DFT results

crystal; system; theory; remark; result
amorphous SiO₂ terminated with free OH groups at 1.4 per nm²; etch step (*O)3Si(OH) + HCl(g) → (*O)2SiCl(OH) + *OH (HCl breaking the Si-O back bond), Si site, reactant r(Si-O) = 1.62, 1.64, 1.64, 1.66 Å, rupture of the 1.66 Å bond, A_cell = 1.45 nm²; r2SCAN+rVV10; "this method missed its lab check on barriers; one patch of a glass that a learned potential made; one site of one small amorphous model; other bonds change too; the surface is metastable, as it has a lower form"; "activation barrier relative to the adsorbed reactants 1.18 eV; ETS (relative to separated reactants) 0.69 eV; reverse barrier 2.21 eV; overall reaction barrier, taken as the greatest climb from any state to one after it 1.18 eV"
adsorbate-free Si(001)-(2×1); "reaction InCl3(g) → InCl2* + Cl* (dissociative adsorption; the two halves go to neighbouring atoms of two dimers in one row) at whichever two nearby dimer atoms give the lowest path (bare Si and bare Si), lateral cell area of 2.36 nm²"; rev-vdW-DF2//r2SCAN+rVV10; "r2SCAN+rVV10 missed its lab check on barriers; a barrierless path may exist; a higher saddle may lie on the way; a lower path may exist; a spin crossing wasn't calculated; a state with two lone dangling bonds may have a lower, spin-polarized form; other bonds change too; the path was followed in a higher electronic state; the saddle covers only a later part of the step; the saddle may be that of another motion"; "activation energy from the start of the reaction path 0.02 eV; TS energy vs. separated reactants -2.95 eV"